PBEsol run on AlRhMg2 in No. 216 finished: volume = 15.7 Å³ per atom